Simulation summary

Sr2BiH (space group P4/mmm) | PET-MAD-S 1.6 (machine-learned potential) | atomic volume: 31 Å³/atom
K$_{2}$AgI$_{3}$ (space group P$\bar{3}$m1, no. 164) | r²SCAN (remark: doubtful) | orientationally averaged effective hole mass (harmonic average): 1.256 m_0
HfTi$_{2}$Se$_{5}$Te, 2D sheet | rev-vdW-DF2 (remark: doubtful) | electron work function: 5.3 eV
Pb$_{2}$HfZrO$_{6}$ (space group P4/mmm, no. 123) | PBE (remark: doubtful) | electron effective mass: 0.27 m_0
HfMoN2 (space group P-6m2), -0.8% uniaxial strain along [1-100] | PBEsol | DOS within ~0.2 eV of E$_{F}$: 0.428 states/eV per atom | strain-induced change in total energy: 0.422 meV per atom | σ (uniaxial, tension positive): -1.220 GPa
CdZnSeTe (space group Pmm2, no. 25), biaxial ε$_{∥}$ = -1.6%, (100) plane | SevenNet-l3i5+D3(BJ) (machine-learned potential) (remark: without LO-TO splitting) | maximum zone-center phonon frequency (no LO-TO splitting): 199 cm^-1
TiSSe, sheet | PBEsol | average nearest-neighbor distance: 2.441 angstrom | height difference Δz between the highest and lowest atoms: 2.971 angstrom | cell parameter a: 3.410 angstrom | average distance from the Ti site to its 6 nearest neighbors: 2.469 angstrom
NaPbI$_{3}$ (space group Pm$\bar{3}$m, no. 221) | WC | electron effective mass: 0.16 m_0